DFT results

V₂O₃ (P-1) by r2SCAN+U → pressure coefficient of the band gap dE_g/dP -12.9 meV/GPa, theoretical bandgap volume deformation potential α_V 2.45 eV, theoretical dE_g^dir/d ln V 2.50 eV, d ln M/d ln V 0.36, B 190 GPa [experiment: V2O3 (α-Al2O3 type (trigonal), R-3c): bulk modulus 168.3 GPa (single crystal, 273 K, adiabatic, Hill average, ultrasonic pulse)]